Simulation summary

rutile SnO₂, Sn-site vanadium, charge 0, spin 1/2, about D2h symmetry, nucleus: V with 6 O at 1.95 to 1.97 Å, part of the defect and with the most spin by DFT-HSE06 (remark: transition-metal guests' couplings missed their lab check; the orbital term is left out, and may be large) => smallest-magnitude principal value of the ⁵¹V hyperfine tensor 26.9 MHz, second-strongest principal component of the vanadium-51 hyperfine coupling -30.9 MHz, A(⁵¹V) principal value (largest in magnitude) -330 MHz, core-polarization contribution to the isotropic ⁵¹V hyperfine coupling constant -262 MHz